an O vacancy with added H near the interface of amorphous SiO2 on monolayer MoS2, 1.8 Å into the amorphous SiO2 from interface 1 by r²SCAN+rVV10 (remark: one site in one model; a metastable level in HSE06; the passivant doesn't stay bonded at the defect; includes a wider rearrangement of the stack; an unsure charge correction; the same calculation in HSE06 missed its lab check) => E_t − E_V (+3/+2, ML MoS2) 0.56 eV
gaseous Al(vinyl)Cl, name: chloro(vinyl)aluminium by binary-encounter-Bethe (BEB) theory on G0W0 levels//ωB97X-D3(BJ) (remark: not checked against measurements) => electron energy at which the ionization cross section peaks 64 eV
low-density amorphous SiO2 network, reaction Si-O + HCl → Si-Cl + H-O of one molecule with one Si-O bond, at the top of the barrier, for one 1.62 Å bond picked for a low TS, first shell of attacked Si: 4 O, of leaving O: 2 Si, angle at that O: 129° by r²SCAN+rVV10 (remark: the glass is a bond-switching model; the attacked bond doesn't fully break) => QTAIM charge of the attacked Si center 3.23 e, QTAIM charge of the leaving O atom -1.56 e, Bader charge of the molecule-derived Cl -0.64 e, Bader charge q(H) of the transferred atom 0.59 e
hafnium zirconium oxide (HfZrO4) (space group Pc, no. 7), Ag_Hf, total magnetic moment 1 μB for q = 0 and 0 μB for q = -1 by DFT (r2SCAN) (remark: such values missed their lab check) => energy released on relaxing charge state 0 from the equilibrium geometry of charge state -1 to its own 0.69 eV, HR factor, q = 0, starting at the q = -1 geometry 17, ħΩ (charge 0, 0/-1 configuration coordinate) 30 meV, energy released on relaxing charge state -1 from the equilibrium geometry of charge state 0 to its own 0.82 eV, HR factor, q = -1, starting at the q = 0 geometry 21, ħΩ (charge -1, 0/-1 configuration coordinate) 30 meV